| formula | space group | case | theory | work function Φ [eV] | experiment |
|---|---|---|---|---|---|
| CaSb₂ | - | (010)-oriented film, ~9 Å thick, outermost Ca replaced by Ba | PBEsol | 2.84 | - |
| L12 Ir₃Sc | - | (111)-oriented surface, 6.7 Å slab | PBEsol | 4.68 | - |
| In | Im3̄m | (110)-oriented surface, 10.5 Å slab | PBEsol | 3.80 | In (I4/mmm): work function = 4.09 eV (polycrystal, photoelectric effect) |
| TaN | - | (112̄0)-oriented film, ~9 Å thick, outermost Ta replaced by Mo | PBE | 4.45 | - |